Rb2KTlI4 (No. 10), neutral vacant I site (Va_I) (next to 1 K, 3 Rb and 2 Tl), simulation box of 32 atoms by DD-r2SCANH => computed widest gap in the density of states around EF 3.015 eV, computed HOMO-LUMO gap 2.012 eV, net spin magnetic moment per cell 1 Bohr magnetons, largest local spin magnetic moment μ_spin 0.161 Bohr magnetons
ScInS3, Y incorporated on the Sc sublattice (Y_Sc) in a sheet, 1 out of 4 by HSE06 => computed widest gap in the density of states around EF 3.095 eV, computed HOMO-LUMO gap 3.095 eV
sinoite (Si2N2O), Ir incorporated on the Si sublattice (Ir_Si), 1 out of 24 by HLE17 (remark: doubtful) => computed widest gap in the density of states around EF 2.689 eV
In4Ga3AlN8 (Cmm2), Pb substituting for In (site 3 of 3), 1 in 8 by r2SCAN => computed widest gap in the density of states around EF 0.652 eV, computed HOMO-LUMO gap 0.000 eV
ordered Hg0.375Zn0.625S0.5Se0.5 (No. 6), neutral antisite Hg on the Zn sublattice (Hg_Zn) (site 2 of 5), simulation box of 32 atoms by r2SCAN => computed widest gap in the density of states around EF 0.783 eV, computed HOMO-LUMO gap 0.783 eV
tetragonal SrHfO3 (No. 140) by DD-r2SCANH => computed widest gap in the density of states around EF 6.730 eV, computed HOMO-LUMO gap 6.730 eV; vs lab value: SrHfO3 (cubic perovskite, Pm-3m): band gap = 6.1 eV
BaBOF3 (No. 14), Cl incorporated on the F sublattice (Cl_F) (site 1 of 3), 1 out of 24 by r2SCAN+rVV10 (remark: doubtful: the cell isn't fully relaxed) => computed widest gap in the density of states around EF 7.841 eV, computed HOMO-LUMO gap 7.841 eV
NaGaGeO4 (No. 82), Al incorporated on the Ga sublattice (Al_Ga), 1 out of 5 by DD-RSH-CAM => computed widest gap in the density of states around EF 7.928 eV, computed HOMO-LUMO gap 7.928 eV
H4CdCN2OCl2 (No. 2), Br incorporated on the Cl sublattice (Br_Cl) (2-fold site), 1 out of 8 by r2SCAN+rVV10 => computed widest gap in the density of states around EF 4.227 eV, computed HOMO-LUMO gap 4.227 eV
MgCu2P2O8 (P1), neutral P-on-Cu antisite (site 2 of 2), 26-atom cell by r2SCANh (remark: doubtful) => computed widest gap in the density of states around EF 2.155 eV
Cu3Ga3Se2Te4 (No. 5), Ni incorporated on the Cu sublattice (Ni_Cu) (site 3 of 3), doped with 16.7% nickel by HSE06 => computed widest gap in the density of states around EF 1.117 eV, computed HOMO-LUMO gap 1.117 eV, net spin magnetic moment per cell 1 Bohr magnetons, largest local spin magnetic moment μ_spin 0.953 Bohr magnetons
GaAl6P4As3 (No. 44), Si incorporated on the P sublattice (Si_P) (site 2 of 2), 1 out of 8 by PBE0-1/3 => computed widest gap in the density of states around EF 1.583 eV, computed HOMO-LUMO gap 0.000 eV